An interstitial Si atom (Siᵢ) in ordered ZnSe₀.₂₅S₀.₇₅ (P4̄3m, no. 215) (ordered alloy) was studied in HSE06 (remark: the guest may have taken a host atom's site), where its r_min(Si–S), charge state q = +4 equals 2.15 Å and its r_min(Si–S), charge state q = -2 equals 2.18 Å.
Within HSE06, an interstitial Si atom (Siᵢ) in ordered GeSe₀.₇₅S₀.₂₅ (P1̄, no. 2) (ordered alloy) is found to have a r_min(Si–S), charge state q = +4 of 2.14 Å, a r_min(Si–S), charge state q = +2 of 2.14 Å, a r_min(Si–S), charge state q = 0 of 2.15 Å and a r_min(Si–S), charge state q = -2 of 2.12 Å.